First-principles data

a short-circuited Pt(111)/wurtzite AlN(0001)/Pt(111) capacitor (8 cation planes thick, fcc Pt strained to fit the film, abrupt single-domain model, with 1/3 N removed for each outermost cation at its top interface, polarized toward the top interface) was studied in RPBE on r²SCAN+rVV10 geometries (remark: not checked against measurements; an electrode reconstructed; an electrode reconstructed in the reference capacitor; includes any change in the interface's reconstruction), where its energy change from the stoichiometric interface (relative to N2 at 0 K, uncorrected) equals 2.29 eV per N removed.